Simulation summary

At the HSE06-D3(BJ)//r²SCAN+rVV10 with a ωB97M-V cluster correction level, the reaction O-Si(OEt)3* + N2H4 → O-Si(OEt)2(NHNH2)* + EtOH (co-reactant's ligand exchange; following O-H* + Si(OEt)4 → O-Si(OEt)3* + EtOH; the grafted Si is bonded to one O of the surface) on α-cristobalite SiO2(101) with a single-silanol surface concentration of 4.9 × 10¹⁴ cm⁻² (cell area 1.63 nm²) (remark: not checked against measurements) shows an adsorption energy before reaction (negative if bound) of -0.86 eV, a reaction energy (from the separated reactants to the separated products) of 0.53 eV, a reaction energy (from the separated reactants to the adsorbed products, before desorption) of -0.02 eV and a desorption energy of the gaseous product of 0.55 eV. According to r²SCAN+rVV10, the reaction Ge-H* + SiH3(NiPr2) → Ge-SiH3* + HNiPr2 (ligand exchange on a hydrogen-ended surface) on Ge(111) saturated with one H on every outermost Ge atom (1.25 nm² supercell) (remark: not checked against measurements) has an adsorption energy before reaction (negative if bound) of -0.42 eV, a reaction energy (from the separated reactants to the separated products) of -0.15 eV, a reaction energy (from the separated reactants to the adsorbed products, before desorption) of -0.28 eV and a desorption energy of the gaseous product of 0.13 eV. According to HSE06-D3(BJ)//r²SCAN+rVV10, the reaction SiCl4(g) → SiCl3* + Cl* (dissociative adsorption) at two neighbouring rebonded atoms at a step's foot (bare Si and bare Si) on stepped Si(001)-(2×1) with rebonded SB steps, H-terminated except at the reaction site (4.73 nm² supercell) (remark: not checked against measurements) has an adsorption energy before reaction (negative if bound) of -0.55 eV and a reaction energy (from the separated reactants to the product) of -2.97 eV. At the r²SCAN+rVV10 level, the reaction N-H* + SiMe4 → N-SiMe3* + CH4 (first ligand exchange) on β-Si3N4(0001) with respective NH2 and NH surface densities of 6.0 and 6.0 nm⁻² (cell area 1.50 nm²) (remark: not checked against measurements) shows an adsorption energy before reaction (negative if bound) of -0.43 eV, a reaction energy (from the separated reactants to the separated products) of -0.97 eV, a reaction energy (from the separated reactants to the adsorbed products, before desorption) of -1.11 eV and a desorption energy of the gaseous product of 0.14 eV. According to rev-vdW-DF2//r²SCAN+rVV10, the reaction O-H* + Pt(acac)2 → O-Pt(acac)* + Hacac (first ligand exchange) on hydroxylated α-phase Al2O3(0001) at 15.3 bridging OH per nm² (cell area 1.37 nm²) (remark: not checked against measurements) has an adsorption energy before reaction (negative if bound) of -1.37 eV, a reaction energy (from the separated reactants to the separated products) of 0.37 eV, a reaction energy (from the separated reactants to the adsorbed products, before desorption) of 0.19 eV and a desorption energy of the gaseous product of 0.18 eV. According to rev-vdW-DF2//r²SCAN+rVV10, the ligand transfer Cl* + SiI(CH3)3 → I* + SiCl(CH3)3, which hands I to a top Cu atom (originally bonded to 3 Cl) on (110)-oriented CuCl surface (1.60 nm² supercell) (remark: not checked against measurements; the whole slab distorted, so it may not be the real surface) has an adsorption energy before reaction (negative if bound) of -0.62 eV, a reaction energy (from the separated reactants to the separated products) of -0.37 eV, a reaction energy (from the separated reactants to the adsorbed products, before desorption) of -0.63 eV, a desorption energy of the gaseous product of 0.26 eV and a reaction energy (from the separated reactants to the separated products, in the surface's lowest form found) of -0.67 eV.